Computed values

At the r2SCAN+rVV10 level, substitutional arsenic on the selenium site (site 4 of 6) in Cd5HgSe6 [Cm] (1 out of 18) (remark: doubtful) shows a M_tot per cell of 0.498 μ_B and a maximum site-projected spin moment of 0.145 μ_B.
At the PBEsol+D3(BJ) level, Si substituting for Sb in KBaSb [F-43m] (1 in 8) shows a M_tot per cell of 1 μ_B and a maximum site-projected spin moment of 0.595 μ_B.
According to vdW-DF2, a neutral barium-on-lanthanum antisite in BaLa2RuO6 [R-3] (40-atom supercell) has a M_tot per cell of 9 μ_B and a maximum site-projected spin moment of 1.825 μ_B.
According to HSE06, substitutional magnesium on the nickel site (site 2 of 2) in BaNi4O8 [R-3m] (1 out of 8) has a M_tot per cell of 2 μ_B.
At the AK13 level, a neutral Ca-on-Ba antisite in BaCaMnTe3 [Cmcm] (36-atom cell) (remark: not the ground state) shows a M_tot per cell of 30 μ_B and a maximum site-projected spin moment of 4.440 μ_B.
At the TM level, substitutional silicon on the arsenic site in CeNiAs [P-6m2] (1 out of 8) shows a M_tot per cell of 5.8 μ_B and a maximum site-projected spin moment of 0.634 μ_B.
At the TM level, a neutral nickel vacancy in D019 Ni3Al (24-atom supercell) (remark: doubtful) shows a M_tot per cell of 3.218 μ_B.
According to GGA-PBEsol, a neutral barium vacancy in Li3Ba2NbN4 [C2/c] (60-atom supercell) has a M_tot per cell of 2 μ_B and a maximum site-projected spin moment of 0.199 μ_B.
At the r2SCAN+D3(BJ) level, a neutral N vacancy (site 6 of 8) in InAl3N4 [Pm] (32-atom cell) (remark: doubtful: the moment doesn't fit the electron count, so bands are partly filled on this k-mesh) shows a M_tot per cell of 0.704 μ_B and a maximum site-projected spin moment of 0.039 μ_B.
According to r2SCAN+rVV10, V substituting for Ag in AgAlO2 [P63/mmc] (1 in 8) has a M_tot per cell of 3.962 μ_B and a maximum site-projected spin moment of 2.340 μ_B.
At the r²SCAN level, Sc substituting for Ca (site 1 of 3) in breyite (CaSiO3) [P-1] (1 in 6) shows a M_tot per cell of 0.944 μ_B and a maximum site-projected spin moment of 0.598 μ_B.
According to r²SCAN, substitutional magnesium on the lithium site in LiB6C [Amm2] (1 out of 8) (remark: doubtful) has a M_tot per cell of 0.259 μ_B and a maximum site-projected spin moment of 0.024 μ_B.
At the GGA-PBEsol level, Ti substituting for Y (site 1 of 2) in La3YO6 [R-3] (1 in 4) shows a M_tot per cell of 1 μ_B and a maximum site-projected spin moment of 0.558 μ_B.
According to r²SCAN, substitutional copper on the silicon site in B20 CoSi (1 out of 16) (remark: doubtful: the moment doesn't fit the electron count, so bands are partly filled on this k-mesh) has a M_tot per cell of 3.843 μ_B and a maximum site-projected spin moment of 0.571 μ_B.
According to SOGGA, substitutional silicon on the germanium site in spinel GeCu2O4 [I41/amd] (1 out of 4) has a M_tot per cell of 0.000 μ_B and a maximum site-projected spin moment of 0.561 μ_B.
At the GGA-PBEsol level, a neutral lithium vacancy in Li2BaMnV2O8 [P-3] (42-atom supercell) shows a M_tot per cell of 14 μ_B and a maximum site-projected spin moment of 3.716 μ_B.
According to GGA-PBEsol, substitutional cadmium on the tungsten site in SrWO4 [C2/c] (1 out of 4) has a M_tot per cell of 4 μ_B and a maximum site-projected spin moment of 0.712 μ_B.
At the rVV10 level, substitutional iron on the germanium site in GeAs2Te4 [R-3m] (doped with 14.3% iron) shows a M_tot per cell of 4 μ_B and a maximum site-projected spin moment of 3.093 μ_B.
According to GGA-PBEsol, substitutional sulfur on the bromine site in Tl2ZrCl4Br2 [C2/m] (1 out of 8) has a M_tot per cell of 1 μ_B and a maximum site-projected spin moment of 0.405 μ_B.
According to r²SCAN, a neutral zinc vacancy (site 3 of 3) in Mg4CdZn3O8 [Pm] (32-atom supercell) has a M_tot per cell of 2 μ_B and a maximum site-projected spin moment of 0.509 μ_B.
According to r²SCAN, substitutional iron on the vanadium site in HfV2O6 [C2/m] (1 out of 6) has a M_tot per cell of 9 μ_B and a maximum site-projected spin moment of 3.792 μ_B.
According to GGA-PBEsol, substitutional lutetium on the barium site in BaZrSiO5 [C2/c] (1 out of 4) has a M_tot per cell of 1 μ_B and a maximum site-projected spin moment of 0.163 μ_B.
At the PBEsol+SOC level, substitutional manganese on the ruthenium site in SrRu2O6 [P-31m] (1 out of 6) (remark: doubtful: the moment doesn't fit the electron count, so bands are partly filled on this k-mesh) shows a M_tot per cell of 2.207 μ_B, a maximum site-projected spin moment of 2.389 μ_B and a maximum absolute m_orb over all atomic sites of 0.062 μ_B.
According to HSE06+D3(BJ), substitutional phosphorus on the sulfur site (site 2 of 3) in Zr2TiS6 [P-3m1] (1 out of 24) (remark: doubtful) has a M_tot per cell of 0.000 μ_B and a maximum site-projected spin moment of 0.000 μ_B.